Calculated properties

Compound  Case  Theory  Remark  Result
bare 4H-SiC(112̄0) surface  etch step ClF3(g) → ClF (near the surface, with no covalent bond to it) + 2 F (each on 1 Si) (ClF3 breaking its Cl-F bond), 1.07 nm² surface cell  r2SCAN+rVV10  not checked against measurements; a spin crossing wasn't calculated; no saddle was found  activation barrier (from the start of the path) 0.00 eV
hydroxylated α-Al₂O₃(0001) with 15.3 bridging OH per nm²  reaction O-H* + Al(acac)3 → O-Al(acac)2* + Hacac (first ligand exchange), 1.37 nm² supercell  rev-vdW-DF2//r2SCAN+rVV10  r2SCAN+rVV10 missed its lab check on barriers; a higher saddle may lie on the way; crowded by its periodic images; other bonds change too  activation barrier (from the adsorbed state) 0.96 eV; transition-state energy (relative to the separated reactants) -0.37 eV; reverse barrier (from the adsorbed products) 0.04 eV
H:3C-SiC(001) (2×1 reconstruction)  reaction Cl(g) + H* → HCl(g) (abstraction by a radical) at a surface Si atom, 1.52 nm² surface cell  r2SCAN+rVV10  this method missed its lab check on barriers; no saddle was found; the barrier from the intact adsorbed state is unknown; the path is probably at a poor site  activation barrier (from the start of the path) 0.00 eV; overall barrier (largest rise from any state to a later one, desorption included) 0.24 eV
α-cristobalite SiO2(101) with 4.9 single silanols per nm²  reaction O-SiHCl2* + H2O2 → O-SiCl2(OH)* + H2O (oxidant's insertion; following O-H* + SiHCl3 → O-SiHCl2* + HCl; the grafted Si is bonded to one O of the surface), 1.63 nm² cell  RPBE//r2SCAN+rVV10  not checked against measurements; a lower path may exist  activation barrier (from the adsorbed state) 0.98 eV; transition-state energy (relative to the separated reactants) 0.69 eV; reverse barrier (from the adsorbed products) 5.13 eV; overall barrier (largest rise from any state to a later one, desorption included) 1.10 eV
(0001) face of β-Si₃N₄ bearing 6.0 NH₂ and 6.0 NH per 100 Å²  reaction Al-N-H* + BCl3 → Al-N-BCl2* + HCl (next cycle's ligand exchange; following N-H* + AlMe3 → N-AlMe2* + CH4 and then N-AlMe2* + NH3 → N-AlMe(NH2)* + CH4 and then N-AlMe(NH2)* + NH3 → N-Al(NH2)2* + CH4; the grafted Al is bonded to one N and two NH2 of the surface), 1.50 nm² supercell  r2SCAN+rVV10  this method missed its lab check on barriers  activation barrier (from the adsorbed state) 0.74 eV; transition-state energy (relative to the separated reactants) -1.37 eV; reverse barrier (from the adsorbed products) 0.05 eV; overall barrier (largest rise from any state to a later one, desorption included) 1.28 eV
aminated monoclinic HfO2(001), with 3.8 bridging NH2 and 3.8 bridging OH per nm²  reaction N-H* + SiH3(NiPr2) → N-SiH3* + HNiPr2 (first ligand exchange), 1.06 nm² supercell  rev-vdW-DF2//r2SCAN+rVV10  r2SCAN+rVV10 missed its lab check on barriers  activation barrier (from the adsorbed state) 0.99 eV; transition-state energy (relative to the separated reactants) 0.35 eV; reverse barrier (from the adsorbed products) 0.47 eV
otherwise H-covered AlN(0001)  reaction OH* + H* → O* + H2(g) (elimination from an adsorbed fragment; the group's H leaves with the other site's H, and its O atom bonds to that site) at two neighbouring top atoms (Al-OH and Al-H), H on three top atoms in four, 1.00 nm² cell  HSE06-D3(BJ)//r2SCAN+rVV10  not checked against measurements; the surface rearranged as it relaxed  activation barrier (from the start of the path) 0.82 eV; reverse barrier (from the adsorbed products) 0.40 eV
bare anatase TiO₂(101)  ligand transfer O* + CF4 → O-CF3* + F*, which hands F to a top Ti atom (originally bonded to 5 O), 1.55 nm² surface cell  HSE06-D3(BJ)//r2SCAN+rVV10  not checked against measurements  activation barrier (from the adsorbed state) 2.66 eV; transition-state energy (relative to the separated reactants) 2.43 eV; reverse barrier 3.63 eV; overall barrier (largest rise from any state to a later one) 2.66 eV
ZrF₄(100) in the β phase  ligand transfer F* + SiCl3(CH3) → Cl* + SiFCl2(CH3), which hands Cl to a top Zr atom (originally bonded to 6 F), 1.54 nm² surface cell  RPBE//r2SCAN+rVV10  r2SCAN+rVV10 missed its lab check on barriers  activation barrier (from the adsorbed state) 0.83 eV; transition-state energy (relative to the separated reactants) 1.38 eV; reverse barrier (from the adsorbed products) 0.68 eV; overall barrier (largest rise from any state to a later one, desorption included) 1.38 eV
LaF3(0001)  ligand transfer F* + B(OCH3)3 → OCH3* + BF(OCH3)2, which hands OCH3 to a top La atom (originally bonded to 9 F), 1.33 nm² cell  r2SCAN+rVV10  this method missed its lab check on barriers; a higher saddle may lie on the way; a lower path may exist; the saddle covers only a later part of the step  activation barrier (from the adsorbed state) 1.20 eV; transition-state energy (relative to the separated reactants) -0.03 eV
Ge(100)-(2×1), with one SH and one H on each dimer, and every SH on the same side of the row  etch step (*Ge)2(*GeH)Ge(SH) + HF(g) + H2O(g) → (*Ge)2(*GeH)GeF + H2O(g) + H2S(g) (HF replacing SH, with H2O as the proton's relay), at a site where one Ge atom starts bonded to S at 2.26, Ge at 2.45, Ge at 2.46, Ge at 2.50 Å, 1.28 nm² cell  HSE06-D3(BJ)//r2SCAN+rVV10  r2SCAN+rVV10 missed its lab check on barriers  activation barrier (from the adsorbed state) 1.22 eV; transition-state energy (relative to the separated reactants) 0.17 eV; reverse barrier (from the adsorbed products) 0.15 eV; overall barrier (largest rise from any state to a later one, desorption included) 1.46 eV
otherwise H-covered InN(0001)  reaction InCH3(g) + NH2* → NH(InH(CH3))* (insertion in a surface bond) at a surface In atom, H on three top atoms in four, a neighbouring In bears H, 1.30 nm² cell  RPBE//r2SCAN+rVV10  not checked against measurements; a higher saddle may lie on the way; the path was followed in a higher electronic state; the surface rearranged as it relaxed  activation barrier (from the adsorbed state) 2.20 eV; transition-state energy (relative to the separated reactants) 0.51 eV; reverse barrier 0.65 eV
pristine amorphous InGaZnO₄ surface  etch step CHF3(g) → CHF2 (on 1 O) + F (on 1 Ga), with the surface's O-Ga parted (CHF3 breaking its C-F bond), 1.16 nm² surface cell  ωB97M-V//r2SCAN+rVV10  not checked against measurements; a lower path may exist; one patch of a glass that a learned potential made  activation barrier (from the adsorbed state) 2.15 eV; transition-state energy (relative to the separated reactants) 1.41 eV; reverse barrier 3.38 eV
OH- and H-capped Si₀.₅Ge₀.₅(100) (each dimer's Si bearing OH, its Ge bearing H, on alternate sides of the row)  etch step (*GeH)(*Si)2Si(OH) + H2O(g) → (*Si)2Si(OH)2 + *GeH2 (H2O breaking the Si-Ge dimer bond), initial-state d(Si–O) = 1.66 Å, d(Si–Si) = 2.35, 2.37 Å, d(Si–Ge) = 2.47 Å, 1.22 nm² surface cell  ωB97M-V//r2SCAN+rVV10  r2SCAN+rVV10 missed its lab check on barriers; one random arrangement of the alloy  activation barrier (from the adsorbed state) 1.35 eV; transition-state energy (relative to the separated reactants) 0.74 eV; reverse barrier 1.88 eV
H-covered GaN(0001)-2×2 with N adatoms  reaction SiH2Cl2(g) + H* → SiH2Cl* + HCl(g) (exchange with a surface group; the molecule's Cl atom bonds to the surface group's H atom, and the rest of the molecule stays on the surface) at a surface N adatom, 1.05 nm² cell  ωB97M-V//r2SCAN+rVV10  not checked against measurements; a higher saddle may lie on the way; the saddle covers only a later part of the step; the saddle may be that of another motion  activation barrier (from the start of the path) 2.56 eV; transition-state energy (relative to the separated reactants) -0.68 eV; overall barrier (largest rise from any state to a later one, desorption included) 2.97 eV
clean GaAs(001) with the c(4×4)β reconstruction  reaction AsH2C(CH3)3(g) → AsHC(CH3)3* + H* (dissociative adsorption) at the two atoms of one dimer (bare As and bare As), middle dimer in its block, cell area 1.28 nm²  r2SCAN+rVV10  this method missed its lab check on barriers  activation barrier (from the adsorbed state) 1.68 eV; transition-state energy (relative to the separated reactants) 1.19 eV; overall barrier (largest rise from any state to a later one) 1.68 eV
CoCl₂(101̄4) plus one CoCl₂ unit  ligand transfer Cl* + H(Me2amd) → Me2amd* + HCl (Me2amd = N,N'-dimethylacetamidinate), which hands Me2amd to the added Co atom (originally bonded to 4 Cl), 1.49 nm² surface cell  RPBE//r2SCAN+rVV10  r2SCAN+rVV10 missed its lab check on barriers  activation barrier (from the adsorbed state) 1.52 eV; transition-state energy (relative to the separated reactants) 0.61 eV; reverse barrier (from the adsorbed products) 0.28 eV; overall barrier (largest rise from any state to a later one, desorption included) 1.52 eV
hydroxylated monoclinic ZrO₂(001), with 7.5 bridging OH per nm²  reaction O-H* + ZnEt2 → O-ZnEt* + C2H6 (first ligand exchange), 1.07 nm² supercell  r2SCAN+rVV10  this method missed its lab check on barriers  activation barrier (from the adsorbed state) 0.54 eV; transition-state energy (relative to the separated reactants) -0.63 eV; reverse barrier (from the adsorbed products) 1.63 eV; overall barrier (largest rise from any state to a later one, desorption included) 0.54 eV
Ta(110) clean surface  reaction SiH3(NiPr2) → SiH3* + NiPr2* (dissociative adsorption), 1.23 nm² surface cell  rev-vdW-DF2//r2SCAN+rVV10  r2SCAN+rVV10 missed its lab check on barriers; a barrierless path may exist; a lower path may exist  activation barrier (from the adsorbed state) 0.20 eV; transition-state energy (relative to the separated reactants) -2.23 eV
W(110) clean surface  reaction CoCp2 → Co(C5H5)* + C5H5* (dissociative adsorption), 1.13 nm² surface cell  r2SCAN+rVV10  this method missed its lab check on barriers; a higher saddle may lie on the way; the saddle covers only a later part of the step  activation barrier (from an intermediate) 0.69 eV; transition-state energy (relative to the separated reactants) -2.89 eV
bare tetragonal W2N(001), of the β-Mo2N type  etch step *W + *NH2 + HF(g) → *W-F + NH3(g) (HF turning NH2 into NH3; once the site has reacted with 2 HF), 1.46 nm² surface cell  RPBE//r2SCAN+rVV10  not checked against measurements; its electronic state is in doubt; the surface is metastable, as it has a lower form  activation barrier (from the adsorbed state) 0.59 eV; transition-state energy (relative to the separated reactants) 0.34 eV; reverse barrier (from the adsorbed products) 1.39 eV
bare diamond(100), with symmetric dimers (2×1)  etch step NF3(g) → F (on 1 C) + NF2 (near the surface, with no covalent bond to it) (NF3 breaking its N-F bond), 1.01 nm² cell  HSE06-D3(BJ)//r2SCAN+rVV10  not checked against measurements; r2SCAN+rVV10's magnetism here may be an artefact  activation barrier (from the adsorbed state) 0.63 eV; transition-state energy (relative to the separated reactants) 0.53 eV; overall barrier (largest rise from any state to a later one) 0.63 eV
Si(100)-(2×1) passivated with one Cl per dimer atom (two per dimer)  etch step (*O)2(*SiCl)SiCl + Cl(g) → (*O)2SiCl2 + *SiCl• (Cl• breaking the Si-Si dimer bond; O inserted in two of its back bonds), 1.18 nm² surface cell  RPBE//r2SCAN+rVV10  r2SCAN+rVV10 missed its lab check on barriers; a lower path may exist; semilocal DFT tends to lower or remove radicals' barriers  activation barrier (from the adsorbed state) 0.54 eV
otherwise H-covered Ge0.875Sn0.125(001)-2×1, strained to the lattice of Ge (−1.9%)  reaction SiH2Cl2(g) → SiH2Cl* + Cl* (dissociative adsorption) at the two atoms of one dimer (bare Ge and bare Ge), 2.56 nm² cell  HSE06-D3(BJ)//r2SCAN+rVV10  r2SCAN+rVV10 missed its lab check on barriers; one random arrangement of the alloy  activation barrier (from the adsorbed state) 0.51 eV; transition-state energy (relative to the separated reactants) -0.10 eV; reverse barrier 1.66 eV; overall barrier (largest rise from any state to a later one) 0.51 eV
bare In0.5Ga0.5As(110)  etch step *GaBr2 + Br2(g) → *GaBr2-Br + Br (on 1 As), where Br is shared with In (Br2 splitting its Br-Br bond; once the site has reacted with 2 Br2), 1.46 nm² cell  ωB97M-V//r2SCAN+rVV10  not checked against measurements; a barrierless path may exist; a higher saddle may lie on the way; a lower path may exist; the alloy is an ordered stand-in; the reference surface relaxed to a lower form; the saddle covers only a later part of the step  activation barrier (from the start of the path) 0.64 eV; transition-state energy (relative to the separated reactants) -2.26 eV
unpassivated GaP(110) surface  etch step *GaCl + HCl(g) → *GaCl-Cl + H (on 1 P), where Cl is shared with Ga (HCl splitting its H-Cl bond; once the site has reacted with 1 HCl), 1.25 nm² surface cell  HSE06-D3(BJ)//r2SCAN+rVV10  not checked against measurements; a higher saddle may lie on the way; the saddle covers only a later part of the step  activation barrier (from the start of the path) 1.20 eV; transition-state energy (relative to the separated reactants) -0.46 eV
Ag(111) clean surface  reaction WCl5 → WCl4* + Cl* (dissociative adsorption), 1.15 nm² surface cell  rev-vdW-DF2//r2SCAN+rVV10  r2SCAN+rVV10 missed its lab check on barriers  activation barrier (from the adsorbed state) 0.43 eV; transition-state energy (relative to the separated reactants) -0.81 eV; reverse barrier 0.26 eV; overall barrier (largest rise from any state to a later one) 0.43 eV
amorphous Ta2O5 with 4.7 OH per nm²  reaction O-AlMe(OiPr)* + H2O → O-Al(OH)(OiPr)* + CH4 (co-reactant's ligand exchange; following O-H* + AlMe2(OiPr) → O-AlMe(OiPr)* + CH4; the grafted Al is bonded to one O and one OH of the surface), 1.27 nm² cell  HSE06-D3(BJ)//r2SCAN+rVV10  r2SCAN+rVV10 missed its lab check on barriers; one patch of a glass that a learned potential made  activation barrier (from the adsorbed state) 1.03 eV; transition-state energy (relative to the separated reactants) 0.28 eV; reverse barrier (from an intermediate) 1.92 eV
F-terminated wurtzite ZnO(101̄0) with 11.9 F/nm²  ligand transfer F* + SiF2Cl2 → Cl* + SiF3Cl, which hands Cl to a top Zn atom (originally bonded to 4 F and 1 O), 1.34 nm² surface cell  r2SCAN+rVV10  this method missed its lab check on barriers; the surface is metastable, as it has a lower form  activation barrier (from the adsorbed state) 0.39 eV; transition-state energy (relative to the separated reactants) -0.11 eV; reverse barrier (from the adsorbed products) 1.44 eV; overall barrier (largest rise from any state to a later one, desorption included) 0.45 eV